{"compound": "Hf₃ZrN₄", "space_group": "No. 12", "method": "MACE-MPA-0 (machine-learned potential)", "remark": "without LO-TO splitting", "highest zone-center phonon frequency [cm⁻¹]": 471}
{"compound": "ZnSnO3", "space_group": "C2/m", "method": "DFT-r2SCAN", "volume [Å³ per atom]": 12.2}